Calculated properties

## RuAl (Pm-3m, #221), freestanding NW (wire axis ∥ [110], D = 1.52 nm), Al29Ru29 per period, 58 atoms in total
RPBE on rescaled r²SCAN geometries results
remark: not checked against measurements
energy per atom relative to the bulk crystal at 0 K: 0.528 eV atom⁻¹
energy relative to bulk, normalised to the nominal surface area (T = 0 K): 2.37 J m-2

## free-standing (100) slab of antipolar orthorhombic (Pbca) Hf0.5Zr0.5O2 with 6 cation layers, indexing basis (a, b, c) = (10.0, 5.2, 5.1) Å, interleaved Hf and Zr planes, ε_∥ = +1.5% (biaxial), both faces bare
one-shot HSE06 on r²SCAN+rVV10 orbitals and geometries results
remark: not checked against measurements; the k-mesh can miss a band edge
ionisation energy I (mean of top and bottom faces): 8.15 eV
E_vac − E_CBM averaged over both faces: 2.91 eV
calculated band gap (counting any surface states): 5.2 eV

## monolayer of SnTe isostructural with SnS, ε_xx = ε_yy = -1%, geometry optimized from a polar structure
PBEsol with spin-orbit coupling results
remark: not checked against measurements; it has no polar well
calculated band gap: 0.4 eV

## gas-phase dissociative electron attachment e⁻ + Co(CO)2(NO)(OH2) → Co(CO)(NO)(OH2)⁻ (as loosely held pieces) + CO
ωB97M-V//ωB97X-D3(BJ) results
remark: not checked against measurements; spin-contaminated
thermodynamic threshold energy at 0 K: -0.12 eV

## amorphous 1:3:2 indium-gallium-zinc oxide, H atom (neighbours Ga at 1.71 Å (which has 3 O), In at 1.99 Å (5 O); nearest O at 2.65 and 2.70 Å) at an O vacancy holding one H (charge 0; as H on metal; the missing O was bonded to 1 In and 2 Ga; nearest metals Ga at 1.6 Å, Ga at 1.9 Å, In at 2.5 Å, Zn at 3.3 Å and In at 3.5 Å)
LAK on r²SCAN geometries results
remark: a learned potential made the glass; it may ionize in a larger cell; this form is never the stable one in HSE06
atomic s spin population ρ_s in the PAW sphere: 0.039 electrons

## reaction Al(CH3)(Cp)* → Al(Cp)* + CH3* on Al/Ir-terminated IrAl(110)
harmonic transition-state theory on rev-vdW-DF2 results
remark: this method missed its lab check on barriers
log10 of the rate constant of the forward reaction in s⁻¹ at 200 °C: -3.3
log10 of the rate constant of the forward reaction in s⁻¹ at 300 °C: -0.5
log10 of the rate constant of the forward reaction in s⁻¹ at 400 °C: 1.5
log10 of the backward rate constant in site⁻¹ s⁻¹ at 300 °C and unit coverages: 2.1

## bare β-Ga2O3(010), reaction GaCl3* + NH3(g) → GaCl3(NH3)* at a top Ga atom (originally bonded to 3 O), 1.37 nm² cell
HSE06-D3(BJ)//r²SCAN+rVV10 results
remark: not checked against measurements; a state may be metastable; the surface is metastable, as it has a lower form
energy change on ligand uptake: -0.83 eV

## amorphous In-Ga-Zn oxide (In:Ga:Zn = 3:1:2), O atom (bonded to 4 In at 2.15 to 2.27 Å), defect-free, quenched sample 3
HSE06 on r²SCAN geometries results
remark: such values missed their lab check; a learned potential made the glass
¹⁷O C_Q: 3.62 MHz

## indium-doped AlN, hexagonal BN-like polymorph with planarity enforced, 16.7% cation-site doping, epitaxially strained to the (0001) plane of the wurtzite phase at +2% biaxial strain, single Al40In8N48 SQS
HSE06 on r²SCAN+rVV10 geometries results
remark: this method missed its lab check
calculated band gap (counting any defect levels): 3.6 eV

## the gas-phase dissociation Mg(O2CH) → Mg + O2CH
PBE0-D3(BJ)//ωB97X-D3(BJ) results
remark: not checked against measurements
bond dissociation energy at 0 K: 3.63 eV

## H* on Ru(0001) with 10.1 pre-adsorbed O* per nm², simulation cell of 1.59 nm² in the surface plane
rev-vdW-DF2 results
remark: this method missed its lab check on clean surfaces
E_form (ref. H2(g)): -0.32 eV

## the aqueous cleavage of the Si-F bond of Si(OSiH3)3-F (a cluster model of fluorinated SiO2) by water, 3 further explicit waters, in pure water, associative path
PBE0-D3(BJ)/SMD//B3LYP-D4 results
remark: this method missed its lab check
Gibbs energy of the fourth transition state relative to the separated reactants (Si-F breaks and 2 H transfers, 25 °C): 65.5 kJ/mol
ΔG of the product complex vs. separated reactants (25 °C): 26.8 kJ mol⁻¹

## a-Ga-Zn-O (cation ratio Ga:Zn = 5:1), Zn atom (neighbours O at 2.02, 2.14, 2.19 and 2.29 Å; H at 1.64 Å; nearest metal Ga at 2.91 Å; 1.64 Å from the defect) at an O vacancy holding one H (charge -1; as H on metal; the missing O was bonded to 2 Ga and 1 Zn; nearest metals Ga at 1.2 Å, Ga at 1.8 Å, Zn at 2.5 Å, Ga at 3.3 Å and Ga at 3.3 Å)
LAK ΔSCF on r²SCAN geometries results
remark: not checked against measurements; a learned potential made the glass; metals trap two of the electrons, and in HSE06 such forms are almost never as stable as charge +1; without the cell's charged background, about 0.2 eV higher per unit of positive charge
ΔE_B(Zn 2p) with respect to the pristine-film Zn average: 0.23 eV

## the reaction MoH2Cp2(g) + 2 CH3CH(CH3)OH(g) → Mo(s) + 2 cyclo[CH2CH2CH2CHCH](g) + 2 CH3C(CH3)O(g)
RPBE//rev-vdW-DF2 results
remark: this method missed its lab check, putting depositions too far uphill
electronic energy of reaction: -1.20 eV
Gibbs reaction energy at 200 °C, all gases at 1 bar each: -2.16 eV
Gibbs reaction energy at 300 °C, all gases at 1 bar each: -2.37 eV
Gibbs reaction energy at 400 °C, all gases at 1 bar each: -2.57 eV

## a-In-Zn-O (cation ratio In:Zn = 1:1), O atom (bonded to 3 In and 1 Zn; 3.79 Å from the defect) at interstitial H (charge +1; as a hydroxyl; nearest metals Zn at 2.4 Å, In at 2.5 Å, Zn at 2.6 Å, In at 2.6 Å and In at 2.7 Å)
LAK on r²SCAN geometries results
remark: such values missed their lab check; a learned potential made the glass
¹⁷O C_Q: 1.98 MHz

## lanthanum and tantalum co-doped ZrO2, monoclinic P21/c polymorph, 6.25% and 6.25% of cation sites respectively, lattice-matched to the polar phase's (001) plane under -2% biaxial strain, own minimum-energy orientation, cation disorder from a single Zr28La2Ta2O64 SQS
r²SCAN+rVV10 results
O effective coordination number: 3.3
mean bond length around O: 2.123 Å

## a-InGaZnO4 at a low density of 5.24 g/cm³, O atom (bonded to 2 Ga and 1 Zn; 3.65 Å from the defect) at an O vacancy holding two H (charge +2; as one H on metal and a hydroxyl; the missing O was bonded to 2 Ga and 1 Zn; nearest metals Ga at 1.7 Å, Ga at 1.9 Å, In at 4.0 Å, Ga at 4.0 Å and Zn at 4.2 Å)
LAK on r²SCAN geometries results
remark: such values missed their lab check; a learned potential made the glass; the sign means little, as η is near 1
¹⁷O C_Q: -3.99 MHz

## XeF2 on clean CoSi2(111) with a Si-Co-Si trilayer termination, coverage 0.91 per nm², reacted: split into Xe (unbound) and 2 × F (on Si), 2 Xe-F bonds opened
vdW-DF2 results
shortest adsorbate–surface F–Si distance: 1.64 Å

## monoclinic (P21/c) ZrO2 with Ba on 3.12% of the cation sites and compensating vacancies on 1.56% of the O sites, clamped to the polar phase's (001) plane at 0% biaxial strain, in its own lowest orientation, one quasi-random Zr31BaO63 cell
LDA results
remark: not checked against measurements
film energy relative to the polar orthorhombic phase (Pca2_1) film: -21.0 meV per formula unit

## clean (0001) surface of cobalt, surface Co atom (bonded to H and 9 Co; level with the adsorbate-free surface's top heavy atom; one of 3 alike) beside reacted SiH2I2 (split into SiH (on Co), H (on Co) and 2 × I (on Co)), coverage = 1.19/nm2
r²SCAN+rVV10 results
remark: other products may be lower
internuclear distance of the cobalt-hydrogen bond: 1.73 Å
length of the shortest cobalt–cobalt bond: 2.39 Å
max. Co-Co bond distance: 2.49 Å

## fluorinated wurtzite ZnO(10-10), with 11.9 F per nm², ligand transfer F* + Ga(CH3)3 → CH3* + GaF(CH3)2, which hands CH3 to a top Zn atom (originally bonded to 4 F and 1 O), 1.34 nm² cell
r²SCAN+rVV10 results
remark: not checked against measurements; the surface is metastable, as it has a lower form
binding energy of the reactant on the surface before reaction (negative if bound): -0.91 eV
ΔE_rxn (separated reactants → separated products): 0.23 eV
reaction energy from the separated reactants to the adsorbed products, before desorption: -1.29 eV
desorption energy (E_des) of the gas-phase product: 1.52 eV
reaction energy with the surface in its lowest-energy configuration found, separated reactants to separated products: 0.05 eV

## LiNbO3 (space group R3c), 180° domain boundary on (10-10), X wall, +1% biaxial strain perpendicular to the polar axis
r²SCAN+rVV10 results
remark: not checked against measurements
calculated band gap (of a single domain, on the supercell's k-mesh): 4.0 eV
calculated band gap (with the walls, on the supercell's k-mesh): 3.2 eV
VBM shift relative to a single domain: 0.20 eV
CBO relative to a single domain: -0.66 eV

## Al adatom on Al/Ni-terminated D513 Ni2Al3(01-11), most stable termination, unreconstructed
r2SCAN results
remark: this method missed its lab check on pure metals' adatoms; this ideal face wouldn't be stable in equilibrium
activation energy for migration along [100]: 0.49 eV
diffusion activation energy Q = E_f + E_m along [100], stoichiometric crystal at 300 °C: 0.77 eV
migration energy perpendicular to [100]: 0.70 eV
diffusion activation energy Q = E_f + E_m across [100], stoichiometric crystal at 300 °C: 0.97 eV

## GaN (wurtzite), Y content 33.3% of cation sites, zero pressure, one Ga32Y16N48 SQS, single-domain state
r²SCAN+rVV10 results
clamped-ion piezoelectric constant e33: -0.80 C/m2
e33 (internal-strain contribution): 2.68 C/m2
frozen-ion elastic constant C33: 335 GPa

## tetragonal (P4mm) BaTiO3(001) sandwiched between short-circuited Pt(001) electrodes, 13 cation planes thick, ending in BaO, fcc Pt strained to fit the film, abrupt single-domain model, at the interface that the polarization points toward
r²SCAN+rVV10 results
remark: not checked against measurements
number of contacts from film Ba to electrode Pt, normalized by interface area: 31.8 per nm²
minimum Ba(film)–Pt(electrode) interatomic distance d_min: 3.14 Å
mean separation of film Ba and electrode Pt atoms in contact across the interface: 3.98 Å

## clean (0001) facet of α-Al2O3, reaction AlCl3(TMEDA)* + 3 H* (on O) → Al vacancy holding 3 H + AlCl3(TMEDA)(g) (TMEDA = tetramethylethylenediamine) at a top Al atom (originally bonded to 3 O), lateral cell area of 1.37 nm²
r²SCAN+rVV10 results
remark: not checked against measurements; a state may be metastable
energy change on desorption of the etch product: 2.41 eV

## second TS in the Si-O bond-breaking reaction of the SiO2 model cluster Si(OSiH3)2(OH)-OSiH3 with OH⁻(aq), 3 further explicit waters, etchant at 1 mol/L, associative path; at this point: Si-O breaks
B3LYP-D4/C-PCM results
interatomic distance r(Si-O) for the bond to the departing group: 2.322 Å
imaginary frequency (absolute value): 164 cm-1

## amorphous 1:1:4 indium-gallium-zinc oxide, Zn atom (bonded to 4 O; 3.19 Å from the defect) at interstitial H (charge -1; as a hydroxyl; nearest metals Ga at 2.5 Å, In at 2.5 Å, In at 2.6 Å, In at 2.7 Å and Zn at 2.8 Å)
r2SCAN results
remark: such values missed their lab check; a learned potential made the glass; it may ionize in a larger cell; metals trap two of the electrons, and in HSE06 such forms are almost never as stable as charge +1; includes a lasting rearrangement of the glass
C_Q(⁶⁷Zn): 24.8 MHz
asymmetry parameter η of the electric field gradient tensor: 0.24

## LuPtP (P-6m2, #187), r²SCAN geometry
PBEsol results
remark: the lattice has imaginary phonons at 295 K in one or more functionals
ρ₀λ product along a (constant mean free path approximation): 17.3 ×10⁻¹⁶ Ω m²
resistivity–mean free path product for transport along c, constant-λ approximation: 13.2 ×10⁻¹⁶ Ω m²
ρ_0λ from the directionally averaged conductivity in the constant-mean-free-path approximation: 15.7 ×10⁻¹⁶ Ω m²

## perovskite SrHfO3:Sc,F (1 Sc_Hf + 1 F_O per 8 f.u.), stress-free P1 cell, most stable ordering found, pseudocubic frame with a ≤ b ≤ c, single-domain state at 0 K, strain held fixed
LDA results
remark: the same calculation in r2SCAN+rVV10 missed its lab check
orientationally averaged static dielectric constant: 25.7
static dielectric constant along a: 27.1
zero-frequency dielectric constant for E ∥ b: 25.0
static permittivity parallel to the c axis: 25.0

## a free-standing (001) film of 6 cation layers cut from anatase (I41/amd) TiO2, at -2% biaxial strain, bare
r²SCAN+rVV10 results
remark: not checked against measurements; the k-mesh can miss a band edge
E_ea relative to the bulk conduction-band edge (mean of both sides): 4.64 eV

## bare copper(111), reaction HfCp(NMe2)3 → C11H22HfN3* + H* (by C-H scission; HfCp(NMe2)3 = (cyclopentadienyl)tris(dimethylamido)hafnium) at a full inhibitor layer of 1-hexyne (bound by BuCCH → C6H9* + ½ H2; 6.1 per nm²), 1.48 nm² supercell, gas pressure 10 Pa
transition-state theory on optB88-vdW//r²SCAN+rVV10 results
remark: not checked against measurements; a surface atom is drawn up, over an unknown barrier; from a constrained structure, not a true saddle; the final products' energy is unknown; with estimated vibrations
log10(net TOF / s⁻¹) at 150 °C, without competing reactions: -50.0
log10(net TOF / s⁻¹) at 250 °C, without competing reactions: -40.9
log10(net TOF / s⁻¹) at 350 °C, without competing reactions: -34.7